Simulation summary

gaseous P(NH2)(OtBu)2, name: aminobis(tert-butoxy)phosphine
functional: binary-encounter-Bethe (BEB) theory on Hartree-Fock orbitals with an ωB97M-V threshold
remark: not checked against measurements
electron energy at the ionization cross section maximum: 79 eV

α-cristobalite SiO2(101) slab bearing 4.9 single silanols (≡Si-OH) per square nanometer of surface, band of the antisymmetric deformation of CH3 bonded to N (12 modes per cell) at the reacting site after the step O-SiMe3* + Sn(NMe2)4 → O-Sn(NMe2)3* + SiMe3(NMe2) (earlier: SiMe3(NMe2) binds at O-H and loses NMe2 as HNMe2), slab model with a cell area of 1.6 nm²
functional: rev-vdW-DF2
remark: not checked against measurements; the product may have lower forms
integrated IR absorption intensity per cell, polarised along the surface normal: 28 km/mol

a shorted capacitor of polar (Pca21) Hf0.5Zr0.5O2 (001) between O-ended IrO2(100) electrodes, 8 cation planes thick, ordered alloy, rutile IrO2 strained to fit the film, abrupt single-domain model, polarization counted from cubic fluorite, with 1/2 O added and 1/2 H added for each outermost cation at its top interface, polarized away from the top interface, planes counted from the interface that the polarization points away from
functional: r2SCAN+rVV10
remark: not checked against measurements
average cation charge from Bader analysis in cation layer 7: 2.66 e
average cation charge from Bader analysis in cation layer 8: 2.63 e

reaction of Si(OH)3–OSi(OSiH3)3 (model compound for SiO2) with HF and the H3O⁺ ion that cleaves the Si–O linkage in water, microsolvated by 3 additional H2O, c(preassociated etchant) = 1 mol/L, associative path
functional: PBE0-D3(BJ)/SMD//B3LYP-D4
remark: this method missed its lab check; in ωB97M-V/SMD it lies below a neighboring minimum, so is no barrier from that side
TS2 free energy referenced to the free reactants (H-transfer step, T = 25 °C): 36.0 kJ mol⁻¹

reaction Co(CH3C(O)CC(CH3)O)(acac)2* → Co(acac)2* + CH3C(O)CC(CH3)O* on Co/Si-terminated CoSi2(110), acac: acetylacetonate
functional: RPBE//rev-vdW-DF2
remark: the barrier may be too low, as DFT didn't follow the whole path; the saddle is mainly another motion than the bond's breaking; the top lies below the separated reactants or products
activation energy from the adsorbed reactant: -0.03 eV

α-In2Se3-type monolayer Ga2SSe2 (Se-Ga-S-Ga-Se, bottom to top), coherent polarization reversal at fixed lattice
functional: r2SCAN+rVV10
remark: not checked against measurements
switching energy barrier: 20.96 meV per 5-atom cell

a-In-Ga-O (cation ratio In:Ga = 1:1), In atom (bonded to 6 O; 3.40 Å from the defect) at interstitial H (charge -1; as H on metal; nearest metals Ga at 1.8 Å, In at 2.1 Å, In at 2.3 Å, In at 3.0 Å and Ga at 3.3 Å)
functional: LAK on r2SCAN geometries
remark: such values missed their lab check, which had only other elements; a learned potential made the glass; usually not the lowest form at this charge
indium-115 quadrupolar coupling C_Q: 287 MHz

(SH + H)/Ge(100)-(2×1) with one pair on every dimer and all pairs oriented alike along the row, those unreacted Ge-H bonds that were held in place (4 per cell) around the step S-H* + SiMe3(NMe2) → S-SiMe3* + HNMe2, slab model with a cell area of 1.3 nm²
functional: finite-field PBEsol
remark: not checked against measurements; the product may have lower forms; each bond is taken as a local mode
ΣI_IR of their stretches (after the step, E ∥ surface normal): 36 km/mol